With r2SCAN+rVV10, we obtain for the (10-11) surface of BiInTe2 [R3m] (ending in half a plane of Bi over In) a work function of 3.60 eV.